formula; space group; case; method; total (electronic + ionic) dielectric constant
monoclinic Mg₂ZnO₃; Cc, no. 9; +1.2% biaxial strain parallel to (001); r2SCAN; 6.6